Calculated properties

trirutile nickel tantalate, moments aligned ferromagnetically | LDA | formation energy -2.7 eV/atom
CPb3 in P-4m2 | PET-MAD-S 1.6 (machine-learned potential) | formation energy 0.8 eV/atom
monoclinic AuB<sub>3</sub>As<sub>3</sub> in Pm | PET-MAD-S 1.6 (machine-learned potential) | formation energy 0.4 eV/atom
cubic CoNiSi<sub>4</sub> in Fd-3m | r²SCAN | formation energy -0.4 eV/atom
orthorhombic PbGeSi<sub>4</sub> in Imm2 | r²SCAN (remark: doubtful: it includes the strain energy of another functional's geometry) | formation energy 0.2 eV/atom
tetragonal HfZr<sub>2</sub>TiO<sub>8</sub> in I-4 | GGA-PBE (remark: doubtful: it includes the strain energy of another functional's geometry) | formation energy -3.3 eV/atom
hexagonal tin antimonide (SnSb) in P-6m2 | LDA | formation energy 0.1 eV/atom
trigonal InGa<sub>3</sub>N<sub>3</sub>As in P3m1 | GGA-PBE | formation energy -0.1 eV/atom